SevenNet-0+D3(BJ) (machine-learned potential) gives spinel CdIn2O4 (Fd-3m) a bulk modulus of 135 GPa.
PET-OMat-S (machine-learned potential) gives NbTi3Ge4 (Pmmm) (+1.5% shear strain between [100] and [001]) an energy relative to the unstrained cell of 1.598 meV/atom and a shear stress of 2.100 GPa.
PBEsol gives trigonal Ge2Pb9C (No. 156) a formation energy of 0.6 eV per atom.
Stillinger-Weber (force field) predicts that trigonal HgZnTe2 (No. 156) has a shear modulus (Hill average) of 17.11 GPa, a Young's modulus (Hill average) of 45.87 GPa, an elastic constant C11 of 77.74 GPa, an elastic constant C12 of 38.60 GPa, an elastic constant C13 of 32.91 GPa and an elastic constant C33 of 69.36 GPa.
PBE predicts that monoclinic SnCoAg2O4 (No. 12) (in the ferromagnetic phase) has a largest spin moment on one atom of 2.509 μB.
BLYP gives TeSe (Imma) (remark: doubtful: it includes the strain energy of another functional's geometry) a formation energy of 0.3 eV per atom.
PET-OMat-S (machine-learned potential) gives trigonal Sn2CuAg (No. 164) a shear modulus (Hill average) of 17.37 GPa, a Young's modulus (Hill average) of 47.46 GPa, an elastic constant C11 of 79.56 GPa, an elastic constant C12 of 54.79 GPa, an elastic constant C13 of 43.70 GPa and an elastic constant C33 of 87.66 GPa.
PET-OMAD-S (machine-learned potential) predicts that face-centered cubic Pt (+1.6% (001) biaxial strain) has an energy relative to the unstrained cell of 2.658 meV/atom and a mean in-plane stress, positive in tension of 1.674 GPa.